At the r2SCAN+rVV10 level, CsTlTe₃ (space group P2₁/c) shows an enthalpy of formation of -0.53 eV atom⁻¹. At the DFT-PBE level, Zr3Bi (space group I-4) shows a density of 8.26 g/cm^3, an energy relative to competing phases of -7 meV atom⁻¹, an atomisation energy per atom of 5.54 eV atom⁻¹ and a total DOS at the Fermi energy of 0.75 per eV per atom.